DFT results

formula, system, method, remark, "Zr 3d5/2 BE (vs. E_vac of the adsorbate-free surface, one-point calibration to experiment) [eV]"
surface-hydroxylated m-ZrO₂(1̄11) (4.5 OH_br/nm²), "surface Zr atom (bonded to 6 O, and to Cl of the adsorbate; 1.5 Å below the adsorbate-free surface's top heavy atom; one of 2 alike) beside reacted PCl3 (split into ClP (on O) and 2 × Cl (on Zr)), surface coverage 0.75 nm⁻²", PBEsol ΔSCF on r²SCAN+rVV10 geometries, "its lab check passed, but had no case like this; its calibration, in a metal, may not carry over; other products may be lower; less sure for a transition metal in a compound", 185.94